HSE run on SrRhGa (P4/nmm), (101) surface plane, 3.7 Å thin film (remark: doubtful) finished: electronic density of states near the Fermi level (within about 0.2 eV) = 0.392 states/eV per atom
r²SCAN-L run on NbSe2IBr (P-1), sheet, 2 layers finished: conduction band minimum below the vacuum level = 4.07 eV
HSE run on gallium antimonide (GaSb) (I-4m2), (100) surface plane, 5.5 Å thin film finished: calculated energy band gap = 0.00 eV [expt.: bulk GaSb (sphalerite, F-43m): band gap = 0.7 eV]
GGA-PBEsol run on CuNiO₂ (C2/m), (100) surface plane, 9.7 Å thin film finished: magnetization M = 0.25 μ_B/atom
rev-vdW-DF2 run on HfPtS4 (C2/m), sheet, 2 layers finished: calculated minimum direct band gap = 1.325 eV
rVV10 run on NbW3Se6Te2 (P3m1) finished: electronic density of states near the Fermi level (within about 0.4 eV) = 0.288 states/eV per atom
r²SCAN+rVV10 run on Mn₂Ga₃ (P4/m) finished: electronic density of states near the Fermi level (within about 0.4 eV) = 0.423 states/eV per atom, electron spin polarization in an energy window around E_F = -14.98 %, maximum site-projected spin moment = 3.261 Bohr magnetons
GGA-PBEsol run on Cs2HfCl4Br2 (C2/m) finished: volume = 31.8 A^3/atom
MS1 run on CaPtSi (P2₁/c), (010) surface plane, 5.7 Å thin film finished: electronic density of states near the Fermi level (within about 0.2 eV) = 0.412 states/eV per atom
HSE run on ZrW₄Mo₅ (P4/mmm), (101) surface plane, 9.3 Å thin film finished: electronic density of states near the Fermi level (within about 0.2 eV) = 0.684 states/eV per atom
optB88-vdW run on Cu₆Zn₃Sn₃S₈Se₄ (Cm), point defect Cd_Zn (site 1 of 3), 1 out of 6 (remark: doubtful: it includes the strain energy of another functional's geometry) finished: substitutional energy = 0.35 eV
r²SCAN+rVV10 run on ScFeGe (P4/nmm), point defect v_Sc⁰, 24-atom cell, μ_i = μ_i(pure element) finished: defect formation enthalpy ΔH_f = 3.38 eV